First-principles data

1. amorphous InGaZnO4 of low density (4.75 g/cm³), Zn atom (neighbours O at 1.85, 1.95 and 2.01 Å; nearest metal In at 2.99 Å; 2.25 Å from the defect) at an O vacancy holding one H (charge 0; as H on metal; the missing O was bonded to 1 In, 1 Ga and 1 Zn; nearest metals In at 1.7 Å, Zn at 2.2 Å, Zn at 3.2 Å, In at 3.4 Å and Ga at 3.4 Å): HSE06 on r2SCAN geometries (remark: a learned potential made the glass; this form is never the stable one in HSE06) s-projected atomic spin population (PAW sphere) 0.002 electrons, on-site p spin magnetisation within the PAW radius 0.004 electrons, d-orbital spin population in the atom's PAW sphere 0.004 electrons
2. amorphous InGaZnO_x (In/Ga/Zn molar ratio 5/1/6), In atom (neighbours O at 2.07, 2.14, 2.19, 2.21, 2.22 and 2.42 Å; nearest metal Zn at 2.93 Å; 5.64 Å from the defect) at an O vacancy (charge +1; the missing O was bonded to 2 In and 2 Zn; nearest metals In at 2.0 Å, Zn at 2.1 Å, In at 2.2 Å, Zn at 2.6 Å and Ga at 3.6 Å): DFT (r2SCAN) (remark: a learned potential made the glass; this form is never the stable one in HSE06) s-projected atomic spin population (PAW sphere) 0.001 electrons, on-site p spin magnetisation within the PAW radius 0.001 electrons, d-orbital spin population in the atom's PAW sphere 0.001 electrons
3. amorphous InGaZnO_x (In/Ga/Zn molar ratio 1/3/6), Zn atom (neighbours O at 1.95, 2.00, 2.02 and 2.10 Å; nearest metal Ga at 2.61 Å; 1.98 Å from the defect) at an O vacancy (charge +1; the missing O was bonded to 1 Ga and 3 Zn; nearest metals Ga at 1.6 Å, Zn at 2.0 Å, Zn at 2.0 Å, Zn at 2.6 Å and Zn at 3.5 Å): DFT (r2SCAN) (remark: a learned potential made the glass; this form is never the stable one in HSE06) s-projected atomic spin population (PAW sphere) -0.002 electrons, on-site p spin magnetisation within the PAW radius -0.001 electrons, d-orbital spin population in the atom's PAW sphere 0.004 electrons
4. amorphous gallium-zinc oxide (5:1 Ga:Zn), O atom (neighbours Ga at 1.82 Å (which has 4 O), Ga at 1.87 Å (4 O), Ga at 2.00 Å (4 O); 2.22 Å from the defect) at an O vacancy (charge +1; the missing O was bonded to 2 Ga and 1 Zn; nearest metals Ga at 1.8 Å, Ga at 2.1 Å, Zn at 2.4 Å, Ga at 2.8 Å and Ga at 3.2 Å): DFT (r2SCAN) (remark: a learned potential made the glass; this form is never the stable one in HSE06) s-projected atomic spin population (PAW sphere) 0.011 electrons, on-site p spin magnetisation within the PAW radius 0.055 electrons
5. amorphous InGaZnO_x (In/Ga/Zn molar ratio 3/1/2), O atom (neighbours Ga at 1.82 Å (which has 4 O), Zn at 2.02 Å (4 O), In at 2.12 Å (5 O); 2.85 Å from the defect) at an O vacancy (charge +1; the missing O was bonded to 1 In, 1 Ga and 2 Zn; nearest metals Zn at 2.1 Å, Zn at 2.1 Å, In at 2.5 Å, Ga at 2.9 Å and Ga at 3.2 Å): DFT (r2SCAN) (remark: a learned potential made the glass; it may ionize in a larger cell; this form is never the stable one in HSE06) s-projected atomic spin population (PAW sphere) 0.004 electrons, on-site p spin magnetisation within the PAW radius 0.019 electrons
6. amorphous indium-gallium oxide (1:1 In:Ga), O atom (neighbours Ga at 1.80 Å (which has 4 O), Ga at 2.08 Å (5 O), In at 2.14 Å (4 O); 3.62 Å from the defect) at an O vacancy holding one H (charge 0; as H on metal; the missing O was bonded to 2 In and 1 Ga; nearest metals Ga at 1.8 Å, In at 2.3 Å, In at 2.6 Å, In at 3.7 Å and In at 3.7 Å): HSE06 on r2SCAN geometries (remark: a learned potential made the glass; it may ionize in a larger cell; this form is never the stable one in HSE06) s-projected atomic spin population (PAW sphere) 0.011 electrons, on-site p spin magnetisation within the PAW radius 0.070 electrons
7. amorphous InGaZnO_x (In/Ga/Zn molar ratio 1/1/2), In atom (neighbours O at 2.13, 2.17, 2.20, 2.33, 2.39, 2.46 and 2.57 Å; nearest metal Ga at 3.19 Å; 4.17 Å from the defect) at an O vacancy (charge +1; the missing O was bonded to 1 In, 1 Ga and 1 Zn; nearest metals Ga at 1.6 Å, In at 2.0 Å, Zn at 2.4 Å, Zn at 3.2 Å and Zn at 3.3 Å): DFT (r2SCAN) (remark: a learned potential made the glass; this form is never the stable one in HSE06) s-projected atomic spin population (PAW sphere) 0.003 electrons, on-site p spin magnetisation within the PAW radius 0.000 electrons, d-orbital spin population in the atom's PAW sphere 0.000 electrons
8. amorphous In-Ga-Zn oxide (In:Ga:Zn = 1:3:2), Ga atom (neighbours O at 1.81, 1.84, 1.87 and 1.91 Å; nearest metal Ga at 2.77 Å; 3.61 Å from the defect) at an O vacancy (charge +1; the missing O was bonded to 3 Ga; nearest metals Ga at 1.9 Å, Ga at 1.9 Å, Ga at 2.1 Å, Ga at 3.5 Å and Ga at 3.6 Å): HSE06 on r2SCAN geometries (remark: a learned potential made the glass; this form is never the stable one in HSE06) s-projected atomic spin population (PAW sphere) 0.006 electrons, on-site p spin magnetisation within the PAW radius 0.006 electrons, d-orbital spin population in the atom's PAW sphere 0.001 electrons